Calculations on the CNH adsorbate on Ru(0001) with rev-vdW-DF2 yield a shortest bond from adsorbate C to surface Ru of 2.02 Å, a shortest bond from adsorbate N to surface Ru of 2.20 Å, a C-N bond length within the adsorbate of 1.31 Å and a N-H bond length within the adsorbate of 1.03 Å. Calculations on Er-substituted m-phase ZrO2 (P21/c) with an Er cation fraction of 6.25% and a compensating O-vacancy fraction of 1.56% (on a (001) polar-phase template at +2% epitaxial strain, in its own energetically favored orientation, one Zr30Er2O63 quasirandom configuration) with r2SCAN+rVV10 (remark: not checked against measurements) yield a shortest edge of the pseudocubic cell of 5.177 Å, a middle edge of the pseudocubic cell of 5.179 Å and a longest edge of the pseudocubic cell of 5.385 Å. Calculations on the gas-phase dissociative electron attachment e⁻ + BMe2(OSiMe3) → BMe(OSiMe3) + CH3⁻ with ωB97M-V//ωB97X-D3(BJ) (remark: not checked against measurements) yield a thermochemical threshold energy at 0 K of 4.34 eV. With ωB97X-D3(BJ), we obtain for gaseous ReO2(NMe2)⁺ (doublet, cation of: (dimethylamido)dioxorhenium) a zero-point energy of 2.437 eV. Calculations on Ta2Co intermetallic (I4/mcm, tetragonal) (at the r2SCAN equilibrium geometry) with r2SCAN with spin–orbit coupling + Boltzmann transport with a constant mean free path (remark: not checked against measurements) yield a transverse orbital magnetoresistance Δρ/ρ (averaged over three axes, with field times mean free path at 100 T nm) of 1.6 %, a transverse orbital magnetoresistance Δρ/ρ (averaged over three axes, with field times mean free path at 1000 T nm) of 47 %, a longitudinal orbital magnetoresistance Δρ/ρ (averaged over three axes, with field times mean free path at 100 T nm) of 0.82 % and a longitudinal orbital magnetoresistance Δρ/ρ (averaged over three axes, with field times mean free path at 1000 T nm) of 21 %. With DFT (r2SCAN), we obtain for Al_W in tungsten oxide WO3 (P2_1/c, monoclinic) (remark: this charge state isn't settled) a distance from the Al atom to its nearest neighbour, O (charge +2) of 1.72 Å, a displacement of the Al atom from the lattice site (charge +2) of 0.81 Å, a distance from the Al atom to its nearest neighbour, O (charge +1) of 1.74 Å, a displacement of the Al atom from the lattice site (charge +1) of 0.70 Å, a distance from the Al atom to its nearest neighbour, O (charge 0) of 1.76 Å and a displacement of the Al atom from the lattice site (charge 0) of 0.52 Å. With HSE06 on r2SCAN geometries, we obtain for a Ga atom (bonded to 3 O and 1 H; to 4 O without the defect; 1.71 Å from the defect) at an O vacancy holding one H (charge +1; as H on metal; the missing O was bonded to 3 Ga; nearest metals Ga at 1.7 Å, Ga at 1.9 Å, Ga at 2.0 Å, Zn at 3.5 Å and Zn at 3.5 Å) in amorphous In-Ga-Zn oxide (In:Ga:Zn = 1:3:2) (remark: such values missed their lab check; a learned potential made the glass) a quadrupole coupling C_Q of ⁷¹Ga of 35.2 MHz. Calculations on a single Ru adatom on the Mo_0.75Pb_0.25 top layer of Mo(110) with r2SCAN+rVV10 (remark: the adatom is metastable, as it's lower once it enters or rearranges the surface; the added element's arrangement is assumed) yield an energy change on exchange with a surface atom of -1.443 eV. With DFT (r2SCAN), we obtain for Zr at the Σ5 (210)[001] symmetric tilt grain boundary in fcc Cu (substituting for Cu 2.6 Å from the boundary plane, one solute atom per 0.86 nm²) (remark: this method missed its lab check) a segregation energy from a substitutional site in bulk Cu (negative if bound) of -0.31 eV. With r2SCAN-D4//ωB97X-D3(BJ), we obtain for the gas-phase ion-pair formation e⁻ + InF3(NCMe) → InF3⁻ + MeCN⁺ + e⁻ (NCMe: acetonitrile) (remark: not checked against measurements) a thermochemical threshold energy at 0 K of 10.25 eV. With binary-encounter-Bethe (BEB) theory on Hartree-Fock orbitals with an ωB97M-V threshold, we obtain for gaseous Te(SH) (name: (sulfanyl)tellurium) (remark: not checked against measurements) a total electron-impact ionization cross section at 70 eV of 9.20 Å², a total electron-impact ionization cross section at 100 eV of 8.38 Å², a total electron-impact ionization cross section at 200 eV of 6.05 Å², a total electron-impact ionization cross section at 500 eV of 3.30 Å² and a total electron-impact ionization cross section at 1000 eV of 1.94 Å². Calculations on Sb_N in β-Si3N4 (P6_3/m, hexagonal) (charge state +2, at the N site with 3 Si neighbors at 1.73 Å) with DFT (r2SCAN) (remark: such values missed their lab check) yield an initial-state N 1s binding-energy shift from the perfect crystal (one atom 2.3 Å from the defect's centre) of 2.99 eV, an initial-state N 1s binding-energy shift from the perfect crystal (one atom 2.8 Å from the defect's centre) of 1.98 eV, an initial-state N 1s binding-energy shift from the perfect crystal (mean over 3 atoms 3.0 Å from the defect's centre, the lower in value of 2 sorts there) of 0.99 eV, an initial-state N 1s binding-energy shift from the perfect crystal (mean over 3 atoms 3.0 Å from the defect's centre, the higher in value of 2 sorts there) of 1.18 eV and an initial-state N 1s binding-energy shift from the perfect crystal (mean over 3 atoms 3.1 Å from the defect's centre) of 1.17 eV. Calculations on gaseous Si(NHMe)⁺ (singlet, cation of: (methylamido)silicon) with ωB97X-D3(BJ) yield a Hirshfeld charge on the Si atom of 0.78 e and a Hirshfeld charge on the methylamido ligand of 0.22 e. With HSE06-D3(BJ)//r2SCAN+rVV10 with a CCSD(T) cluster correction, we obtain for the etch step (*Si)CF3 + HF(g) → *SiF + CHF3(g) (HF breaking the last C-Si back bond; once the site has reacted with 2 F2; C in place of the reacting Si atom) on Si(100)-(2×1), with one F on each dimer atom (1.18 nm² cell) (remark: r2SCAN+rVV10 missed its lab check on barriers; may include the relief of strain in an etched pit) a reverse barrier (from the adsorbed products) of 3.79 eV. With LAK, we obtain for Y4PtGa12 intermetallic (Im-3m, cubic) (at the r2SCAN equilibrium geometry) a product ρλ of resistivity and mean free path (constant mean free path) of 27.9 ×10⁻¹⁶ Ω m². Calculations on the reaction O-H* + Ru(tmm)(CO)3 → O-Ru(CO)3(tmm·H)* (Ru(tmm)(CO)3 = tricarbonyl(trimethylenemethane)ruthenium) at a full inhibitor layer of butanethiol (bound by BuSH + OH* → C4H9S* + H2O; 3.3 per nm²) on a-HfO2 with an OH site density of 6.7 sites/nm² (surface cell area 1.19 nm², p = 10 Pa) with transition-state theory on optB88-vdW//r2SCAN+rVV10 (remark: not checked against measurements; from a constrained structure, not a true saddle; one patch of a glass that a learned potential made; the true top may be higher; with estimated vibrations) yield a log10 of the rate constant of the reaction from the adsorbed state in s⁻¹ (250 °C) of -11.9.